Simulation summary

Formula	Theory	Remark	Migration barrier of the Ru interstitial or interstitialcy (along [001]) [eV]	Migration barrier of the Ru interstitial or interstitialcy (along [1-30]) [eV]
Ru diffusion along the Σ5(310)[001] STGB in fcc Ir	RPBE	the same calculation in r2SCAN missed its lab check	0.67	0.63